First-principles data

When LiCa in Pm$\bar{3}$m, #221 is calculated with DFT (PBEsol), the elastic constant C44 is 12.69 GPa, the Poisson's ratio (Hill average) is 0.276, the longitudinal speed of sound in a polycrystal is 4.775 km/s, the transverse speed of sound in a polycrystal is 2.658 km/s and the elastic Debye temperature is 281.9 K.

We ran DFT (PBEsol) on potassium nickel trichloride in Pm$\bar{3}$m, #221 (at the lattice parameters of KHgCl$_{3}$) and found that its elastic constant C44 is 12.73 GPa, its largest spin moment on one atom is 1.512 μB, its Poisson's ratio (Hill average) is 0.168, its longitudinal speed of sound in a polycrystal is 2.259 km/s, its transverse speed of sound in a polycrystal is 1.427 km/s and its elastic Debye temperature is 153.0 K.

We ran PET-MAD-S 1.6 (machine-learned potential) on wurtsalt ZrZnN$_{2}$ and found that its elastic constant C44 is 53.78 GPa, its Poisson's ratio (Hill average) is 0.301, its longitudinal speed of sound in a polycrystal is 7.101 km/s, its transverse speed of sound in a polycrystal is 3.790 km/s and its elastic Debye temperature is 547.0 K.

We ran PET-OMAD-S (machine-learned potential) on TiLi$_{4}$S$_{4}$ in I$\bar{4}$2m, #121 and found that its elastic constant C44 is 9.06 GPa, its Poisson's ratio (Hill average) is 0.293, its longitudinal speed of sound in a polycrystal is 4.709 km/s, its transverse speed of sound in a polycrystal is 2.546 km/s and its elastic Debye temperature is 312.0 K.

We ran SevenNet-l3i5 (machine-learned potential) on divanadium carbide in P$\bar{3}$m1, #164 and found that its elastic constant C44 is 66.53 GPa, its Poisson's ratio (Hill average) is 0.338, its longitudinal speed of sound in a polycrystal is 7.324 km/s, its transverse speed of sound in a polycrystal is 3.621 km/s and its elastic Debye temperature is 544.7 K. Experimentally, V2C (phase not stated) has a Debye temperature of 490 K (calorimetric, low-temperature specific heat).

We ran PET-OMAD-S (machine-learned potential) on Ga$_{4}$ZnAs$_{4}$S in R3m, #160 and found that its elastic constant C44 is 31.71 GPa, its Poisson's ratio (Hill average) is 0.263, its longitudinal speed of sound in a polycrystal is 4.728 km/s, its transverse speed of sound in a polycrystal is 2.681 km/s and its elastic Debye temperature is 316.3 K.

We ran SevenNet-0 (machine-learned potential) on MgAc2O4 in I4/mmm and found that its elastic constant C44 is 58.85 GPa, its Poisson's ratio (Hill average) is 0.297, its longitudinal speed of sound in a polycrystal is 4.868 km/s, its transverse speed of sound in a polycrystal is 2.617 km/s and its elastic Debye temperature is 352.7 K.

We ran rigid-ion Morse (force field) on tricalcium aluminate in I4/mmm, #139 and found that its elastic constant C44 is 64.21 GPa and its Poisson's ratio (Hill average) is 0.362.

When B$_{2}$Al$_{2}$NP$_{3}$ in P3m1, #156 is calculated with SevenNet-0 (machine-learned potential), the elastic constant C44 is 34.11 GPa, the Poisson's ratio (Hill average) is 0.337, the Vickers hardness (empirical estimate) is 5.741 GPa, the longitudinal speed of sound in a polycrystal is 7.448 km/s, the transverse speed of sound in a polycrystal is 3.691 km/s and the elastic Debye temperature is 517.0 K.

We ran SevenNet-0 (machine-learned potential) on AuNiRh$_{2}$Mg$_{4}$ in R$\bar{3}$m, #166 and found that its elastic constant C44 is 22.52 GPa, its Poisson's ratio (Hill average) is 0.383, its longitudinal speed of sound in a polycrystal is 4.380 km/s, its transverse speed of sound in a polycrystal is 1.909 km/s and its elastic Debye temperature is 257.6 K.

When Zr2Sn3S6Se4 in P3m1 is calculated with PET-OMat-S+D3(BJ) (machine-learned potential), the elastic constant C44 is 11.41 GPa and the Poisson's ratio (Hill average) is 0.253.

When NiCo$_{4}$RhIr$_{2}$ in P4/mmm, #123 is calculated with MACE-MPA-0 (machine-learned potential), the elastic constant C44 is 165.1 GPa, the Poisson's ratio (Hill average) is 0.264, the longitudinal speed of sound in a polycrystal is 5.692 km/s, the transverse speed of sound in a polycrystal is 3.224 km/s and the elastic Debye temperature is 460.5 K.